- (010)-oriented GeNbPt surface [P2_1/m], t_film = 3.9 Å: DFT-PBEsol density of states within about 0.2 eV of the Fermi level 0.877 states/eV per atom
- Ga2In2S3Te3, Se replacing S (site 1 of 3) in a sheet, 1-in-6 replacement: HISS+SOC calculated widest gap near the Fermi level 1.018 eV, calculated gap between filled and empty levels 1.018 eV